Simulation summary

Reacted GaMe3 (split into CH3Ga (on Ru) and 2 × CH3 (on Ru)) on Ru(0001)-p(2×2)-O (θ = 1/4, hcp sites) (adsorbed at an areal density of 0.99/nm²) was studied in r2SCAN on r2SCAN+rVV10 geometries (remark: other products may be lower), where its work function with the adsorbate equals 4.73 eV.